Calculated properties

When monoclinic Y4Rh4Ga (C2/m) is calculated with r2SCAN meta-GGA, the colour CIELAB (L*) is 77, the colour CIELAB (a*) is 1, the colour CIELAB (b*) is 0.00 and the colour CIELAB (C*) is 1.